Calculated properties

HSE06 gives the La_Sc defect in Sc2AsS (R-3m, no. 166) (1-in-14 replacement) a density of states within about 0.4 eV of the Fermi level of 0.319 states/eV per atom. r²SCAN gives the BaSrCu2Si2 (11-20) surface (P-3m1, no. 164) (8.2-Å-thick slab) a density of states within about 0.2 eV of the Fermi level of 0.809 states/eV per atom. HSE06 gives the As_Po defect in rock-salt strontium polonide (1-in-16 replacement) (remark: doubtful) a net spin moment of the cell of 1 μB and a largest spin moment on one atom of 0.201 μB. r2SCAN+D3(BJ) gives the (110) surface of Lu2Ge2O7 (C2/m) (10.7 Å film) a surface energy of 1.20 J/m². r²SCAN predicts that the Ti3Pd3Ge2Si (10-10) surface (P-62m, no. 189) (17.0-Å-thick slab) has a density of states within about 0.2 eV of the Fermi level of 0.675 states/eV per atom. HSE06 predicts that Sc8Te (P-62m, no. 189) has a density of states within about 0.4 eV of the Fermi level of 0.728 states/eV per atom. LDA gives KBiSSe (Cm) (remark: doubtful: it includes the strain energy of another functional's geometry) a formation energy of -0.85 eV per atom. rMS-RPBEl gives the SrZrPt2 (110) surface (P4/mmm, no. 123) (4.8-Å-thick slab) a work function of 2.69 eV. PBEsol+DMFT predicts that a sheet of Ni5AlSe2 (I4/mmm) (2 layers) has a largest lasting moment of a d shell in the paramagnet of 0.081 μB, a largest instantaneous moment of a d shell of 1.023 μB and a mass enhancement of the quasiparticles of 1.395. WC predicts that the RhAl8 (100) surface (I4/mmm, no. 139) (4.2-Å-thick slab) (remark: doubtful: it includes the strain energy of another functional's geometry) has a surface energy of 1.29 J/m². PBEsol predicts that the Mg2CdZn2Se5 (11-20) surface (R3m, no. 160) (8.2-Å-thick slab) has a surface energy of 0.40 J/m². PBEsol gives the neutral V_Si defect in Ti3Si (Pm-3n, no. 223) (Si-rich limit, 32-atom supercell) a formation energy of 4.47 eV. r²SCAN gives the Pt_Co defect in Nb2Fe3Co (R-3m, no. 166) (1-in-4 replacement) a density of states within about 0.4 eV of the Fermi level of 1.006 states/eV per atom, a spin polarisation near the Fermi level of 10.43 %, a net spin moment of the cell of 36.51 μB and a largest spin moment on one atom of 2.697 μB. PBEsol gives a thin (100)-oriented layer of Al2BP3 (thickness t ≈ 7 Å (ordered-cell indices), N substitution at the outermost P sites) an ionization potential of 4.82 eV. r²SCAN gives Ag4PtCu3 (C2/m) a mean distance from Pt to its 12 nearest neighbours of 2.769 Å and a mean distance from Ag to its 12 nearest neighbours of 2.769 Å. vdW-DF3-opt2 gives a vanadium substitutional in rhodium (12.5% V substitution) a density of states within about 0.4 eV of the Fermi level of 1.103 states/eV per atom.